Simulation summary

dissociation of adsorbed HCOOH into adsorbed HCOO and H on Mo(321) with 2.4 preadsorbed Cp ligands per nm², periodic surface cell of 1.67 square nanometres by harmonic transition-state theory on r2SCAN+rVV10//rev-vdW-DF2 (remark: the same calculation in rev-vdW-DF2 missed its lab check on clean surfaces' barriers; the layer has a lower arrangement that the search missed; any barrier to entering the layer is left out) => log10 of the reaction probability per collision from the gas (300 °C, if the layer doesn't block it) 0.0
the reaction CoCl2* → CoCl* + Cl* on Si-terminated CoSi2(111) precovered with 9.0 Cl per nm², 1.12 nm² cell by harmonic transition-state theory on r2SCAN+rVV10//rev-vdW-DF2 (remark: the same calculation in rev-vdW-DF2 missed its lab check on clean surfaces' barriers; the saddle has no imaginary mode on a rigid slab; the surface itself rearranges; the layer rearranges into a higher form than its reference, and a lower one may exist; may include a further rebuilding of the surface; any barrier to entering the layer is left out; the saddle is mainly another motion than the bond's breaking) => log10 of the reaction probability per collision from the gas (300 °C, if the layer doesn't block it) -8.7